Simulation summary

a substrate-free HfO2 film 6 cation layers thick, cut parallel to the (100) plane of the antipolar Pbca crystal (planes indexed using lattice constants 10.0, 5.2, 5.0 Å, after adsorption of 2 NH3 on each face of the 26 Å² cell) was studied in one-shot HSE06 on r2SCAN+rVV10 orbitals and geometries (remark: not checked against measurements; sensitive to the arrangement of H), where its change in ionisation energy from the bare film (from the bulk band edge, mean of both faces) equals -2.58 eV. a free-standing (100) slab of monoclinic (P21/c) ZrO2 with 6 cation layers (1 × (O → NH) per face per cell, cell area 28 Å²) was studied in one-shot HSE06 on r2SCAN+rVV10 orbitals and geometries (remark: not checked against measurements; sensitive to the arrangement of H), where its change in ionisation energy from the bare film (from the bulk band edge, mean of both faces) equals -1.44 eV.